With DFT-PBEsol, we obtain for Na substituting for Gd in M-type GdTaO4 (C2/c) (1 in 4) a net spin magnetic moment per cell of 19 μ_B and a largest single-site spin moment (m_max) of 6.860 μ_B.
Calculations on P substituting for Te (5-fold site) in Ba2SnTe3 (P-1) (1 in 18) with DFT-r2SCAN yield a net spin magnetic moment per cell of 1 μ_B and a largest single-site spin moment (m_max) of 0.156 μ_B.
Calculations on Ca substituting for Ta in NiTa2O6 (P42/mnm) (1 in 8) with HISS yield a net spin magnetic moment per cell of 5 μ_B and a largest single-site spin moment (m_max) of 1.599 μ_B.
Calculations on Sb substituting for Si in Ag2ZnSiTe4 (I-4) (20% Sb) with DFT-r2SCAN yield a net spin magnetic moment per cell of 1 μ_B and a largest single-site spin moment (m_max) of 0.115 μ_B.
Calculations on the neutral indium vacancy (V(In)) in scandium indium nitride (ScIn2N3) (No. 71) (30-atom host supercell) with vdW-DF-C09 (remark: doubtful: the moment doesn't fit the electron count, so bands are partly filled on this k-mesh) yield a net spin magnetic moment per cell of 1.605 μ_B and a largest single-site spin moment (m_max) of 0.226 μ_B.
Calculations on neutral indium on the bismuth site (In(Bi)) in indium bismuth oxide (InBiO4) (No. 13) (24-atom host supercell) with PBEsol+D3 yield a net spin magnetic moment per cell of 2.001 μ_B and a largest single-site spin moment (m_max) of 0.631 μ_B.
Calculations on the neutral cadmium vacancy (V(Cd)) in magnesium cadmium mercury telluride (MgCdHgTe3) (No. 115) (24-atom host supercell) with DFT-r2SCAN (remark: doubtful) yield a net spin magnetic moment per cell of 0.296 μ_B and a largest single-site spin moment (m_max) of 0.064 μ_B.
With SOGGA, we obtain for the neutral niobium vacancy (V(Nb)) in lanthanum niobium oxide (La3NbO7) (No. 63) (44-atom host supercell) a net spin magnetic moment per cell of 4.998 μ_B and a largest single-site spin moment (m_max) of 0.647 μ_B.